Computed values

According to hybrid DFT (HSE06), Nb2MgBa3O9 in P6_3/mmc has a computed direct gap Eg^dir of 4.57 eV.
At the hybrid DFT (HSE06) level, ZnMg5O6 in C2/m shows a computed direct gap Eg^dir of 5.89 eV.
At the DFT (r2SCAN) level, GaCu2Ba in R-3m shows a bulk elastic modulus of 56 GPa.
According to hybrid DFT (HSE06), Ta2MnZn2O8 in C2/c has a ΔEf of -2.39 eV atom⁻¹.
At the DFT (r2SCAN) level, Zr3GeO in Cmcm shows a ΔEf of -1.62 eV atom⁻¹.
According to DFT (r2SCAN), Ca5P8 in C2/m has a mean atomic volume of 22.4 A^3/atom.
According to DFT (r2SCAN), TiZr2O6 in P2_1/c has a high-frequency dielectric constant ε∞ (r2SCAN) of 5.31.
According to DFT (r2SCAN), Zn7Mo in Fm-3m has a mean atomic volume of 14.3 A^3/atom.
At the DFT (r2SCAN) level, BaSrO4 in C2/m shows a total magnetic moment per atom of 0.00 μB per atom.
At the r2SCAN+rVV10 level, AgSbP2Te6 in R-3 shows a total magnetic moment per atom of 0.00 μB per atom.
At the a search for hops corrected in HSE06 (with a learned potential, which alone relaxed some or all structures) level, Al2SrO4 in P2_1/c (ion: Cu, by: interstitial, directions: 1) shows a copper interstitial migration energy along the most favorable pathway (HSE06) of 1.927 eV.
According to DFT (r2SCAN), Ni3PrGe2 in C2/m (remark: 4f moments left out; the magnetic order is undecided) has a largest atom-resolved magnetic moment of 0.41 Bohr magnetons, a spontaneous magnetization of 0.06 T, a magnitude of the spin polarization at the Fermi level of 0.00 % and an energy by which FM order is favored over the best competing order of 0.0 meV per magnetic atom.
At the DFT (r2SCAN) level, Ta15MnZn8N32 in P1 (remark: the magnetic order is undecided) shows a largest atom-resolved magnetic moment of 2.58 Bohr magnetons, a spontaneous magnetization of 0.05 T, a magnitude of the spin polarization at the Fermi level of 28 % and an energy by which FM order is favored over the best competing order of 1 meV per magnetic atom.
According to hybrid DFT (HSE06), WSc6O12 in R-3 has a computed band gap of 4.68 eV.
According to DFT (r2SCAN), the (10-1) surface of TaTi5C3 in C2/m has a WF of 3.55 eV.
According to r2SCAN+rVV10, the (041) surface of V2TaC in Cmcm has a WF of 4.08 eV.